At the r2SCAN+rVV10 level, a substrate-free Hf0.5Zr0.5O2 film 8 cation layers thick, cut parallel to the (101) plane of the tetragonal P42/nmc crystal (indexed on a 3.6 × 3.6 × 5.2 Å cell, Hf and Zr in alternate planes, in-plane lattice relaxed, with areas as cut, bare) (remark: not checked against measurements) shows a mean cation–anion bond length in cation layer 1 (numbered from the higher-vacuum-level side) of 2.162 Å, a mean cation–anion bond length in cation layer 2 (numbered from the higher-vacuum-level side) of 2.151 Å, a mean cation–anion bond length in cation layer 3 (numbered from the higher-vacuum-level side) of 2.144 Å, a mean cation–anion bond length in cation layer 4 (numbered from the higher-vacuum-level side) of 2.139 Å, a mean cation–anion bond length in cation layer 5 (numbered from the higher-vacuum-level side) of 2.139 Å and a mean cation–anion bond length in cation layer 6 (numbered from the higher-vacuum-level side) of 2.144 Å.
According to r2SCAN+rVV10, an unsupported (100) nanosheet comprising 6 cationic layers of antipolar Pbca-ZrO2 (Miller indices referred to a 10.1 × 5.3 × 5.1 Å cell, 3 H2O adsorbed per 27 Å² surface cell on each side) (remark: not checked against measurements) has a bond length averaged over cation layer 1 as counted from each of the two surfaces of 2.144 Å, a bond length averaged over cation layer 2 as counted from each of the two surfaces of 2.150 Å and a bond length averaged over cation layer 3 as counted from each of the two surfaces of 2.150 Å.
At the r2SCAN+rVV10 level, a freestanding (101)-oriented nonpolar Pbcn HfO2 thin film with a thickness of 5 cation layers (Miller indices referred to a 4.9 × 5.7 × 5.2 Å cell, clean surface) (remark: not checked against measurements) shows a bond length averaged over cation layer 1 as counted from each of the two surfaces of 2.043 Å, a bond length averaged over cation layer 2 as counted from each of the two surfaces of 2.088 Å and a bond length averaged over cation layer 3 as counted from each of the two surfaces of 2.070 Å.
At the r2SCAN+rVV10 level, a free-standing (001) film of 3 cation layers cut from rutile (P42/mnm) TiO2 (bare, held to its symmetry) (remark: not checked against measurements; keeps its phase only while its symmetry is held) shows a bond length averaged over cation layer 1 as counted from each of the two surfaces of 1.849 Å and a bond length averaged over cation layer 2 as counted from each of the two surfaces of 1.996 Å.